Calculated properties

revTPSS run on Yb4SO3 [Pm-3m] finished: hole eff. mass (directional harmonic avg.) = 0.466 m₀, alloy formation enthalpy from the Fm-3m parent compounds YbO and YbS = 323.0 meV per atom
DFT-LDA run on Sc2Ge2S5 [P-3m1, #164], freestanding sheet, number of layers: 1 finished: hole eff. mass (directional harmonic avg.) = 1.319 m₀
DFT (PBE) run on Cs2LiVO4 [Cmc21] (remark: doubtful) finished: hole eff. mass (directional harmonic avg.) = 4.302 m₀
WC run on W2CrMoO12 [Pmm2, #25] (remark: doubtful) finished: hole eff. mass (directional harmonic avg.) = 1.586 m₀
PBE+D3 run on SnGeS2Se2 [Pm, #6] (remark: doubtful: the gap is so narrow that the bands may be inverted) finished: hole eff. mass (directional harmonic avg.) = 0.551 m₀
r2SCAN meta-GGA run on Al3GaAs2Sb2 [P3m1] finished: hole eff. mass (directional harmonic avg.) = 0.217 m₀, alloy formation enthalpy from the P3m1 parent compounds Ga2AsSb and Al2AsSb = 3.019 meV per atom
DFT (PBEsol) run on Ba3Sr2CdO6 [Pmmm, #47] (remark: doubtful) finished: hole eff. mass (directional harmonic avg.) = 0.854 m₀
DFT (PBEsol) run on GaBAl6N8 [Pm] finished: hole eff. mass (directional harmonic avg.) = 0.838 m₀, frequency of the highest optical mode at Γ in the computed cell = 953.2 cm⁻¹
DFT (PBE) run on Na2TaNbO6 [P4/m, #83] (remark: doubtful) finished: hole eff. mass (directional harmonic avg.) = 1.651 m₀
r2SCAN+rVV10 run on Cd5S2Se2Te [I-4m2, #119] finished: hole eff. mass (directional harmonic avg.) = 0.280 m₀
DFT (PBEsol) run on TiSi3C4 [P3m1, #156] finished: hole eff. mass (directional harmonic avg.) = 0.604 m₀, G_Hill = 96.93 GPa, aggregate Young's modulus Y (VRH) = 251.0 GPa, C11 = 411.3 GPa, C12 = 111.1 GPa
PBE+D3(BJ) run on Bi2SeS2 [Pm, #6], freestanding sheet, 2 monolayers finished: hole eff. mass (directional harmonic avg.) = 6.438 m₀
r2SCAN+D3(BJ) run on ordered Hf0.5Ti0.5S2 [C2/c, #15] finished: hole eff. mass (directional harmonic avg.) = 0.646 m₀
DFT-LDA run on zirconium tetrachloride [P2/c, #13] (remark: doubtful) finished: hole eff. mass (directional harmonic avg.) = 1.429 m₀
r2SCAN+D3(BJ) run on Ga2TeSe [P63mc], sheet, 4 layers finished: hole eff. mass (directional harmonic avg.) = 2.314 m₀
MS2 run on KNbS3 [R3m, #160] finished: hole eff. mass (directional harmonic avg.) = 0.696 m₀
DFT (PBE) run on Sr4HfZrO8 [P2/m, #10] finished: hole eff. mass (directional harmonic avg.) = 1.374 m₀, alloy formation enthalpy from the Pbam parent compounds Sr2HfO4 and Sr2ZrO4 = 0.256 meV per atom
DFT-LDA run on ordered Ga0.75Al0.25N [Cm, #8] finished: hole eff. mass (directional harmonic avg.) = 0.564 m₀
DFT (PBE) run on ordered PbS0.2Se0.8 [Immm, #71] (remark: doubtful) finished: hole eff. mass (directional harmonic avg.) = 0.136 m₀
PBE+D3(BJ) run on Na5CuSb2 [R-3m, #166] (remark: doubtful: the gap is so narrow that the bands may be inverted) finished: hole eff. mass (directional harmonic avg.) = 0.392 m₀
PBEsol+D3(BJ) run on GeAsSe [Pnna], sheet, 2 layers (remark: doubtful) finished: hole eff. mass (directional harmonic avg.) = 2.115 m₀
r2SCAN meta-GGA run on theophrastite (H2NiO2), freestanding sheet, 3 monolayers finished: hole eff. mass (directional harmonic avg.) = 1.120 m₀, maximum local spin moment = 1.686 μ_B
DFT-LDA run on ordered GeS0.5Se0.5 [P2_1/m, #11] finished: hole eff. mass (directional harmonic avg.) = 0.409 m₀, G_Hill = 28.10 GPa, aggregate Young's modulus Y (VRH) = 69.20 GPa, polycrystalline Poisson's ratio ν (Hill average) = 0.231
rSCAN run on tetragonal strontium hafnate [I4/mcm, #140] finished: hole eff. mass (directional harmonic avg.) = 2.173 m₀